formula; system; theory; remark; E_B(W 4f7/2) (E_F = 0, calibrated to one experimental line) [eV]; ΔBE(W 4f7/2) vs. the substrate peak [eV]
adsorbate-free W(110); "surface W atom (bonded to 10 W, and to Al of the adsorbate; level with the adsorbate-free surface's top heavy atom) beside intact adsorbed AlMe2Cl, surface coverage 0.88 nm⁻²"; RPBE ΔSCF on r2SCAN+rVV10 geometries; "its lab check passed, but had no case like this; at best metastable, as a reacted form is lower"; 31.05; -0.34